With PBEsol, we obtain for LaAl2In3Te6 (space group No. 8) an average distance between La and its 6 nearest neighbours of 3.215 Å and an average distance between Al and its 6 nearest neighbours of 2.847 Å.
With r2SCAN, we obtain for La2Y3Ta2O12 (space group No. 12) an average distance between La and its 6 nearest neighbours of 2.452 Å and an average distance between Y and its 6 nearest neighbours of 2.341 Å.